DFT results

Within ωB97X-D3(BJ), gaseous Al(NEt2)2⁺ (singlet, cation of: bis(diethylamido)aluminium) is found to have a zero point energy (ZPE) of 7.609 eV.
Within ωB97X-D3(BJ), gaseous AlFI⁺ (singlet, cation of: fluoroiodoaluminium) is found to have a distance between Al and F of 1.602 Å, a distance between Al and I of 2.325 Å and an angle F-Al-I of 180 degrees.
Within r2SCAN+rVV10 with HSE06 band edges, Fe_In in zinc-blende indium(III) arsenide (best-case growth conditions for incorporation, μ_Fe = -0.02 eV and μ_In = -0.48 eV with the elemental standard states as zero) (remark: not checked against measurements) is found to have a charge-state 0 formation energy (EF at the VB maximum) of 1.07 eV, a charge-state -1 formation energy (EF at the VB maximum) of 1.72 eV and a formation energy with the Fermi level at midgap of 1.07 eV.
the product complex of the gas-phase ligand exchange SiF4 + Zn(C2H5)2 → SiF3CH2CH3 + Zn(C2H5)F (singlet) was studied in PW6B95-D3(BJ)//ωB97X-D3(BJ) (remark: not checked against measurements), where its H − H(separated reactants) at 298 K equals -22.0 kJ/mol.
the gas-phase reaction HfCp2Me2 → HfCp2Me + Me was studied in a collision-limit estimate on PBE0-D3(BJ) (remark: not checked against measurements), where its log₁₀ of the upper-bound high-pressure-limit rate coefficient in s⁻¹ at 200 °C equals -11.0, its log₁₀ of the upper-bound high-pressure-limit rate coefficient in s⁻¹ at 300 °C equals -5.8 and its log₁₀ of the upper-bound high-pressure-limit rate coefficient in s⁻¹ at 400 °C equals -2.2.
Within rev-vdW-DF2//r2SCAN+rVV10, the reaction C6H17N2Si* + H2O → SiMe2(NMe2)2 + OH* at a full inhibitor layer of bis(dimethylamino)dimethylsilane (bound by SiMe2(NMe2)2 → SiC6H17N2* + ½ H2; 1.9 per nm²) on clean Ru(0001) (simulation cell cross-section 1.57 nm²) (remark: r2SCAN+rVV10 missed its lab check on layers' densities and losses; the reference surface relaxed to a lower form) is found to have an Ea from the adsorbed state of 0.84 eV, a saddle-point energy relative to the isolated reactants of 0.51 eV, an energy of the adsorbed products relative to the separated reactants of -0.09 eV, a reaction energy to the fully separated products, referenced to the separated reactants of 0.56 eV and an energy required to desorb the gaseous product of 0.65 eV.
Ag on Si's site next to interstitial H in diamond cubic Si in Fd-3m (charge -1, Cs symmetry) was studied in HSE06 at r2SCAN's lattice, where its defect bond length d_H-Si from a single-k-point calculation in the 64-site supercell equals 1.529 Å.
Within r2SCAN+rVV10, La-doped polar orthorhombic Hf0.5Zr0.5O2 (Pca2₁) with La on 6.25% of cation sites and charge-compensating vacancies on 1.56% of O sites ((111)-oriented film, ε = -2% (biaxial), one Hf15Zr15La2O63 special quasirandom structure, monodomain, x1 along the long cell axis, x3 along P referenced to fluorite) (remark: not checked against measurements) is found to have a piezoelectric stress constant e33 of -2.24 C/m², a piezoelectric stress constant e31 of -1.25 C/m², a piezoelectric stress constant e32 of -2.27 C/m², a piezoelectric stress constant e15 of -0.85 C/m² and a piezoelectric stress constant e24 of 0.64 C/m².
Within rev-vdW-DF2, the band of the umbrella of CH3 bonded to Si (2 modes per cell) at the reacting site after the step O-H* + SiMe2(NMe2)2 → O-SiMe2(NMe2)* + HNMe2 on hydroxylated monoclinic HfO2(-111) slab carrying 2.3 bridging and 2.3 terminal OH groups per square nanometer (supercell cross-section 1.3 nm²) (remark: such values missed their lab check in r2SCAN+rVV10; the product may have lower forms) is found to have an intensity-weighted mean harmonic frequency of 1232 cm-1.
Within r2SCAN, Al on the W site at the (112)[1-10] symmetric tilt grain boundary in C11b WSi2 (W-site substitution at the loosest site, GB area per solute 0.82 nm²) (remark: not checked against measurements) is found to have an E_seg relative to a substitutional site in bulk WSi2 (negative if bound) of -1.60 eV.
Pt_Te point defect in suspended monolayer 2H-MoTe2 was studied in rev-vdW-DF2 (remark: not checked against measurements), where its formation energy when neutral (from fcc Pt and solid Te) equals 2.14 eV.
Within LAK on r2SCAN geometries, an H atom (neighbours Ga at 1.60 Å (which has 4 O); nearest O at 2.48 and 2.48 Å) at an O vacancy holding two H (charge 0; as two H on metals; the missing O was bonded to 3 Ga; nearest metals Ga at 1.6 Å, Ga at 2.1 Å, Ga at 2.8 Å, Ga at 2.9 Å and Zn at 3.3 Å) in amorphous InGaZnO4 cooled from the melt at 3 K/ps (remark: such values missed their lab check, which had only other elements; a learned potential made the glass; includes a lasting rearrangement of the glass) is found to have a C_Q (e²qQ/h) of ²H of 0.063 MHz and a quadrupolar asymmetry parameter ηQ of 0.30.
perovskite SrTiO3 with 1 Sr replaced by Cd in a supercell of 8 formula units (stress-free, space group C2, pseudocubic axes a ≤ b ≤ c) was studied in PBEsol (remark: not checked against measurements), where its lattice parameter along the a axis equals 3.878 Å, its unit-cell edge length b equals 3.881 Å, its lattice parameter c equals 3.881 Å, its formula-unit volume equals 58.40 Å³ and its average bond angle at the anions bridging octahedra equals 164.5 degrees.
Within r2SCAN+rVV10 on rev-vdW-DF2 geometries, an ordered monolayer of the alkene C8H8 (Ge-H* + R-CH=CH2 → Ge-CH2CH2R*, R = phenyl) on Ge(100)-(2×1), with one H on each dimer atom (3.13 molecules per nm², 2 per cell) (remark: not checked against measurements) is found to have an energy of reaction per attached molecule starting from the unfunctionalised substrate and the gas (negative if downhill) of -1.61 eV.
Ti on B's site in zinc-blende BP in F-43m was studied in r2SCAN with HSE06 band edges + a polaron self-interaction correction (remark: such peaks were too low in GaN; this method missed its lab check on levels), where its peak emission energy Eem for hole capture at charge 0 (if radiative) equals 1.06 eV.
Within r2SCAN ΔSCF on HSE06 geometries, a Si atom (bonded to 3 N at 1.63 to 1.85 Å and 1 O at 1.69 Å; 1.6 Å from the defect's centre; 4.0 Å into the amorphous Si2N2O from the interface) at an N dangling bond (backed by two Si) (charge -1; 4.5 Å into the amorphous Si2N2O from the interface) in a stack of Si2N2O/Si(001) interface (remark: atoms' shifts narrowly missed their lab check; one small model of the interface; the frozen core made Si's shifts 12% too large in test molecules; includes this model's interface dipole) is found to have a Si 2p CLS vs. the average BE inside defect-free Si of 2.06 eV.